First-principles data

Task: estimate the PBEsol result for Sc on Al's site in L12 Al3Sc (space group Pm-3m) (remark: not checked against measurements).
Answer: P_min, lowest principal value of the elastic dipole tensor Pij (P > 0 for expansion) 6.0 eV, middle principal value of the elastic dipole tensor Pij (positive = expands the crystal) 6.0 eV and largest principal value of the elastic dipole tensor (positive for lattice expansion) 7.0 eV

Q: What does DD-r2SCAN give for the hydrogen interstitial (H_i) in ordered Hf0.5Zr0.5O2 (space group Pc) (alloy with ordered site occupancies, energetically preferred defect structure taken separately for each charge) (remark: not checked against measurements)?
A: The lowest principal elastic dipole moment at charge +1 and EF = Ev (positive sign: defect expands the lattice) is -2.1 eV, the P2 (principal elastic dipole components ordered P1 ≤ P2 ≤ P3, positive = expansive), q = +1, EF = E_VBM is 3.1 eV and the maximum principal elastic dipole, charge +1, EF − E_VBM = 0 (positive for expansion) is 5.5 eV.

Q: What does r2SCAN give for the platinum interstitial (Pt_i) in alpha-alumina (global-minimum configuration found for each charge state) (remark: not checked against measurements)?
A: The P_min (q = 0), lowest principal value of the elastic dipole tensor Pij (P > 0 for expansion) is 34.1 eV, the median of the three elastic dipole tensor eigenvalues for the defect with charge 0 (positive when the crystal tends to expand) is 37.0 eV and the elastic dipole tensor, max. principal value (q = 0, > 0 for expansion) is 49.2 eV.

Q: What does DD-r2SCAN give for the vacancy–nitrogen complex (V_In–N_O) in InGaZnO4 (IGZO) (space group P2/m) (cation-ordered cell, minimum-energy defect configuration for every charge state) (remark: the supercell may bias an open shell's anisotropy; not checked against measurements)?
A: The P_min (q = 0), lowest principal value of the elastic dipole tensor Pij (P > 0 for expansion) is -0.9 eV, the median of the three elastic dipole tensor eigenvalues for the defect with charge 0 (positive when the crystal tends to expand) is 5.7 eV and the elastic dipole tensor, max. principal value (q = 0, > 0 for expansion) is 15.3 eV.

Task: estimate the HSE06 result for F on O's site next to interstitial F in monoclinic ZrO2 (space group P21/c) (in its lowest form at each charge) (remark: the supercell may bias an open shell's anisotropy; not checked against measurements).
Answer: lowest principal elastic dipole moment at charge -1 and EF = Ev (positive sign: defect expands the lattice) 0.3 eV, P2 (principal elastic dipole components ordered P1 ≤ P2 ≤ P3, positive = expansive), q = -1, EF = E_VBM 2.4 eV and maximum principal elastic dipole, charge -1, EF − E_VBM = 0 (positive for expansion) 6.3 eV

Q: What does HSE06 give for the hydrogen–titanium complex (H_i–Ti_Al) in 2H-aluminum nitride (global-minimum configuration found for each charge state) (remark: not checked against measurements)?
A: The lowest principal elastic dipole moment at charge -1 and EF = Ev (positive sign: defect expands the lattice) is 5.1 eV, the P2 (principal elastic dipole components ordered P1 ≤ P2 ≤ P3, positive = expansive), q = -1, EF = E_VBM is 14.8 eV and the maximum principal elastic dipole, charge -1, EF − E_VBM = 0 (positive for expansion) is 14.9 eV.

Q: What does r2SCAN give for an oxygen interstitial (O_i) in A-type lanthanum oxide (global-minimum configuration found for each charge state) (remark: not checked against measurements)?
A: The P_min (q = 0), lowest principal value of the elastic dipole tensor Pij (P > 0 for expansion) is 6.2 eV, the median of the three elastic dipole tensor eigenvalues for the defect with charge 0 (positive when the crystal tends to expand) is 11.3 eV and the elastic dipole tensor, max. principal value (q = 0, > 0 for expansion) is 15.0 eV.

Q: What does PBEsol give for the titanium interstitial (Ti_i) in diamond cubic silicon (ground-state configuration along the migration path) (remark: the same calculation in r2SCAN missed its lab check)?
A: The P_min (q = 0), lowest principal value of the elastic dipole tensor Pij (P > 0 for expansion) is 1.9 eV, the median of the three elastic dipole tensor eigenvalues for the defect with charge 0 (positive when the crystal tends to expand) is 1.9 eV and the elastic dipole tensor, max. principal value (q = 0, > 0 for expansion) is 2.2 eV.

Q: What does r2SCAN give for the hydrogen–aluminum complex (H_i–Al_Hf) in o-hafnium oxide (space group Pca2_1) (global-minimum configuration found for each charge state) (remark: not checked against measurements)?
A: The lowest principal elastic dipole moment at charge -2 and EF = Ev (positive sign: defect expands the lattice) is -3.9 eV, the P2 (principal elastic dipole components ordered P1 ≤ P2 ≤ P3, positive = expansive), q = -2, EF = E_VBM is -0.4 eV and the maximum principal elastic dipole, charge -2, EF − E_VBM = 0 (positive for expansion) is 11.9 eV.

Q: What does PBEsol give for the vacancy–gold complex (V_Ir–Au_Ir) in face-centered cubic iridium (ground-state configuration along the migration path) (remark: this method missed its lab check)?
A: The P_min, lowest principal value of the elastic dipole tensor Pij (P > 0 for expansion) is -7.3 eV, the middle principal value of the elastic dipole tensor Pij (positive = expands the crystal) is -6.1 eV and the largest principal value of the elastic dipole tensor (positive for lattice expansion) is -5.4 eV.

Q: What does HSE06 give for C on O's site next to Mg on Ga's site in β-Ga2O3 (space group C2/m) (in its lowest form at each charge) (remark: the pair may not be bound; the supercell may bias an open shell's anisotropy; not checked against measurements)?
A: The lowest principal elastic dipole moment at charge -2 and EF = Ev (positive sign: defect expands the lattice) is 14.0 eV, the P2 (principal elastic dipole components ordered P1 ≤ P2 ≤ P3, positive = expansive), q = -2, EF = E_VBM is 14.8 eV and the maximum principal elastic dipole, charge -2, EF − E_VBM = 0 (positive for expansion) is 16.5 eV.

Task: estimate the DD-r2SCAN result for platinum on the indium site (Pt_In) in bixbyite indium oxide (global-minimum configuration found for each charge state) (remark: not checked against measurements).
Answer: lowest principal elastic dipole moment at charge +1 and EF = Ev (positive sign: defect expands the lattice) -6.4 eV, P2 (principal elastic dipole components ordered P1 ≤ P2 ≤ P3, positive = expansive), q = +1, EF = E_VBM -6.4 eV and maximum principal elastic dipole, charge +1, EF − E_VBM = 0 (positive for expansion) -6.1 eV

Q: What does HSE06 give for the vacancy–phosphorus complex (V_N–P_Si) in β-silicon nitride (global-minimum configuration found for each charge state) (remark: the supercell may bias an open shell's anisotropy; not checked against measurements)?
A: The lowest principal elastic dipole moment at charge -3 and EF = Ev (positive sign: defect expands the lattice) is 5.6 eV, the P2 (principal elastic dipole components ordered P1 ≤ P2 ≤ P3, positive = expansive), q = -3, EF = E_VBM is 11.5 eV and the maximum principal elastic dipole, charge -3, EF − E_VBM = 0 (positive for expansion) is 27.0 eV.

Q: What does DD-r2SCAN give for As on Si's site next to interstitial F in α-quartz SiO2 (space group P3221) (in its lowest form at each charge) (remark: the supercell may bias an open shell's anisotropy; not checked against measurements)?
A: The lowest principal elastic dipole moment at charge +1 and EF = Ev (positive sign: defect expands the lattice) is -1.4 eV, the P2 (principal elastic dipole components ordered P1 ≤ P2 ≤ P3, positive = expansive), q = +1, EF = E_VBM is 1.5 eV and the maximum principal elastic dipole, charge +1, EF − E_VBM = 0 (positive for expansion) is 3.9 eV.

Task: estimate the RPBE result for lithium on the titanium site (Li_Ti) in C54 titanium disilicide (space group Fddd) (remark: not checked against measurements).
Answer: P_min, lowest principal value of the elastic dipole tensor Pij (P > 0 for expansion) -1.9 eV, middle principal value of the elastic dipole tensor Pij (positive = expands the crystal) 0.9 eV and largest principal value of the elastic dipole tensor (positive for lattice expansion) 3.7 eV

Q: What does r2SCAN give for the oxygen interstitial (O_i) in rocksalt tantalum carbide (space group Fm-3m) (ground-state configuration along the migration path) (remark: not checked against measurements)?
A: The P_min, lowest principal value of the elastic dipole tensor Pij (P > 0 for expansion) is 20.6 eV, the middle principal value of the elastic dipole tensor Pij (positive = expands the crystal) is 20.6 eV and the largest principal value of the elastic dipole tensor (positive for lattice expansion) is 28.4 eV.

Task: estimate the HSE06 result for N on C's site next to O on C's site in C (space group Fd-3m) (in its lowest form at each charge).
Answer: P_min (q = 0), lowest principal value of the elastic dipole tensor Pij (P > 0 for expansion) -7.8 eV, median of the three elastic dipole tensor eigenvalues for the defect with charge 0 (positive when the crystal tends to expand) 14.0 eV and elastic dipole tensor, max. principal value (q = 0, > 0 for expansion) 26.1 eV

Q: What does HSE06 give for a vacancy of Sn next to interstitial H in rutile SnO2 (space group P42/mnm) (in its lowest form at each charge) (remark: the supercell may bias an open shell's anisotropy; not checked against measurements)?
A: The lowest principal elastic dipole moment at charge -2 and EF = Ev (positive sign: defect expands the lattice) is 2.4 eV, the P2 (principal elastic dipole components ordered P1 ≤ P2 ≤ P3, positive = expansive), q = -2, EF = E_VBM is 7.5 eV and the maximum principal elastic dipole, charge -2, EF − E_VBM = 0 (positive for expansion) is 15.2 eV.

Q: What does HSE06 give for interstitial vanadium (V, which isn't a vacancy) in zinc-blende SiGe (space group F-43m) (an ordered alloy, in its lowest form at each charge) (remark: the spin is unsure; not checked against measurements)?
A: The lowest principal elastic dipole moment at charge +1 and EF = Ev (positive sign: defect expands the lattice) is 4.4 eV, the P2 (principal elastic dipole components ordered P1 ≤ P2 ≤ P3, positive = expansive), q = +1, EF = E_VBM is 5.7 eV and the maximum principal elastic dipole, charge +1, EF − E_VBM = 0 (positive for expansion) is 5.7 eV.

Task: estimate the DD-r2SCAN result for a vacancy of P in zinc-blende InP (space group F-43m) (in its lowest form at each charge).
Answer: lowest principal elastic dipole moment at charge -1 and EF = Ev (positive sign: defect expands the lattice) -15.0 eV, P2 (principal elastic dipole components ordered P1 ≤ P2 ≤ P3, positive = expansive), q = -1, EF = E_VBM -15.0 eV and maximum principal elastic dipole, charge -1, EF − E_VBM = 0 (positive for expansion) -3.2 eV

Q: What does PBEsol give for silver on the copper site (Ag_Cu) in θ-copper dialuminide (space group I4/mcm) (remark: not checked against measurements)?
A: The P_min, lowest principal value of the elastic dipole tensor Pij (P > 0 for expansion) is 5.3 eV, the middle principal value of the elastic dipole tensor Pij (positive = expands the crystal) is 5.3 eV and the largest principal value of the elastic dipole tensor (positive for lattice expansion) is 6.9 eV.

Q: What does HSEsol give for gallium on the germanium site (Ga_Ge) in tetragonal germanium dioxide (global-minimum configuration found for each charge state) (remark: the supercell may bias an open shell's anisotropy; not checked against measurements)?
A: The P_min (q = 0), lowest principal value of the elastic dipole tensor Pij (P > 0 for expansion) is 4.5 eV, the median of the three elastic dipole tensor eigenvalues for the defect with charge 0 (positive when the crystal tends to expand) is 6.9 eV and the elastic dipole tensor, max. principal value (q = 0, > 0 for expansion) is 7.5 eV.

Q: What does DD-r2SCAN give for the silicon vacancy (V_Si) in hafnon (hafnium silicate) (global-minimum configuration found for each charge state) (remark: a doubtful state; not checked against measurements)?
A: The lowest principal elastic dipole moment at charge -4 and EF = Ev (positive sign: defect expands the lattice) is 5.8 eV, the P2 (principal elastic dipole components ordered P1 ≤ P2 ≤ P3, positive = expansive), q = -4, EF = E_VBM is 7.1 eV and the maximum principal elastic dipole, charge -4, EF − E_VBM = 0 (positive for expansion) is 21.6 eV.

Q: What does HSE06 give for Na on Mg's site next to a vacancy of Mg in MgO (space group Fm-3m) (in its lowest form at each charge) (remark: the supercell may bias an open shell's anisotropy; not checked against measurements)?
A: The lowest principal elastic dipole moment at charge -1 and EF = Ev (positive sign: defect expands the lattice) is 6.6 eV, the P2 (principal elastic dipole components ordered P1 ≤ P2 ≤ P3, positive = expansive), q = -1, EF = E_VBM is 9.2 eV and the maximum principal elastic dipole, charge -1, EF − E_VBM = 0 (positive for expansion) is 9.4 eV.